DFT results

NbGa15Bi8P8 (space group C2)
functional: r²SCAN+rVV10
D_calc: 6.29 g/cc
decomposition energy ΔEd (compound minus competing phases): 157 meV atom⁻¹
E_coh: 3.30 eV atom⁻¹

YNbN2 (space group P63/mmc)
functional: r²SCAN
elongation of the crystal's equilibrium form: 1.24
particle flatness (Wulff model): 1
Wulff-shape surface energy Σγ_hkl A_hkl/ΣA_hkl: 2.01 J/m²
energy of formation of a 5 nm nanocrystal: -1.452 eV atom⁻¹
equilibrium morphology sphericity: 0.94

Fe6AlGe(113) slab (space group P4/mmm)
functional: r²SCAN
surface formation energy: 2.04 J/m²

Ta3AlC2 MAX phase
functional: r²SCAN
ΔE for the lowest-energy site swap of two unlike atoms: 3.31 eV

Mn2FeSn3(001) slab (space group Cmmm)
functional: r²SCAN
remark: on the Mn2FeSn side of (001), next to Fe and Mn
E_ads(dissociated CO2, adjacent fragments, r2SCAN): -1.42 eV

MgCdZn2Te4 (space group I-42m)
functional: derived from HSE06, and from the study of doping limits (r²SCAN, against HSE06's band edges)
doping-limit window width: 2.25 eV

Zn16SnSi7O40 (space group Cm)
functional: r²SCAN
D_calc: 3.76 g/cc
decomposition energy ΔEd (compound minus competing phases): 144 meV atom⁻¹
E_coh: 4.49 eV atom⁻¹

TiTeSe (space group P21/m)
functional: r²SCAN+rVV10
formation enthalpy: -1.06 eV atom⁻¹

Gd7TmV8F48 (space group Fm-3m)
functional: r²SCAN+U
average volume per atom: 17.8 Å³ per atom

MgIn2GeN4(210) slab (space group Pc)
functional: r²SCAN+rVV10
surface formation energy: 1.83 J/m²

gamma-brass (Cu5Zn8), (411) slab
functional: GGA-PBEsol
surface formation energy: 1.53 J/m²

La4Bi2O (space group I4mm), no spin
functional: r²SCAN+rVV10
D_calc: 7.92 g/cc
E_coh: 5.17 eV atom⁻¹
Fermi-level density of states: 1.317 per eV per atom

indium monoxide (InO) (space group I4/mmm), start: r²SCAN
functional: G0W0 from r²SCAN
minimum direct gap from r²SCAN-based G₀W₀: 1.91 eV
minimum direct gap minus fundamental gap from G0W0 on top of r2SCAN: 0.00 eV

rutile lead dioxide
functional: r²SCAN
D_calc: 9.39 g/cc
E_coh: 3.80 eV atom⁻¹
Fermi-level density of states: 0.043 per eV per atom
observed: density 9.63 g/cm³ (plattnerite, calculated from unit cell), cohesive energy 3.34 eV per atom (heats of formation)

monoclinic Pt3Si
functional: r²SCAN
average volume per atom: 14.9 Å³ per atom

Er4AlS2 (space group Cmcm)
functional: r²SCAN
modulus of rigidity: 43 GPa
Young's modulus: 109 GPa

Hf4CoN2 (space group Cmcm)
functional: r²SCAN
modulus of rigidity: 130 GPa
Young's modulus: 320 GPa

Tb5Ge3C (space group P63/mcm), (10-12) surface
functional: r²SCAN
surface formation energy: 1.02 J/m²

CaCu2O3(110) slab (space group Pmmn)
functional: RPBE
remark: relaxed again to a c axis 9% longer than its try's
OH adsorption energy (RPBE): 0.34 eV

Pd3S (space group Cmcm)
functional: r²SCAN+rVV10
bulk modulus B0: 135 GPa

Zn8Se7S (space group F-43m), As on S's site
functional: the study of a defect (r²SCAN, against HSE06's band edges, with one trapped carrier's self-interaction removed)
defect formation enthalpy at mid-gap EF under the growth conditions most favourable to the defect: 0.36 eV
ΔHf of the defect at EF = E_VBM + Eg/2 on its energetically preferred site, in its most favorable growth limit: 0.36 eV

Sb2AsSe(310) slab (space group Cm)
functional: r²SCAN+rVV10
surface formation energy: 0.34 J/m²

LiCuFeO4 (space group Imma)
functional: r²SCAN
D_calc: 4.41 g/cc
decomposition energy ΔEd (compound minus competing phases): 4 meV atom⁻¹
E_coh: 4.42 eV atom⁻¹

KSn2Se4 (space group Cm)
functional: r²SCAN
average volume per atom: 33.6 Å³ per atom

PtCu2Zn (space group P4/mmm)
functional: r²SCAN
transport spin polarization (negative if minority spins dominate): 0.00 %
smallest unscreened plasma frequency for any polarisation direction: 4.89 eV
largest principal value of the plasma frequency tensor: 7.36 eV
electron mean free path–resistivity product λρ_0: 12.4 10⁻¹⁶ Ω m²
resistivity times electron mean free path along the axis where the product is smallest: 10.4 10⁻¹⁶ Ω m²
product of bulk resistivity and mean free path along the least favourable axis: 20.5 10⁻¹⁶ Ω m²

ordered In0.2Ga0.8Sb (space group R3m), indium-site nickel (Ni_In)
functional: r²SCAN+rVV10, against HSE06's band edges
acceptor ionization energy: 0.10 eV
deepest defect energy level (above the VBM or below the CBM, whichever is closer): 0.10 eV

Cs15KTa8I48 (space group F-43m)
functional: r²SCAN+rVV10
largest local moment: 0.69 Bohr magnetons
μ0M: 0.03 T
lowest energy among non-FM spin configurations, referenced to FM: 3 meV per magnetic atom

6H-rubidium magnesium fluoride
functional: r²SCAN
formation enthalpy: -3.56 eV atom⁻¹

TlMo6O17 (space group P-3m1)
functional: r²SCAN
modulus of rigidity: 40 GPa
Young's modulus: 100 GPa

NaFeN (space group P63mc)
functional: r²SCAN
average volume per atom: 14.2 Å³ per atom

MgHg2S3 (space group Imm2), As on S's site
functional: r²SCAN+rVV10, against HSE06's band edges
donor energy level below the bottom of the conduction band: 0.86 eV
acceptor ionization energy: 0.68 eV
deepest defect energy level (above the VBM or below the CBM, whichever is closer): 0.68 eV

Ra2IrO5 (space group Pnma)
functional: r²SCAN+rVV10
elongation of the crystal's equilibrium form: 1.46
particle flatness (Wulff model): 1.28
Wulff area ratio A_{hkl}/A_total for the dominant form: 38 %
Wulff-shape surface energy Σγ_hkl A_hkl/ΣA_hkl: 0.794 J/m²
energy of formation of a 5 nm nanocrystal: -1.941 eV atom⁻¹
equilibrium morphology sphericity: 0.89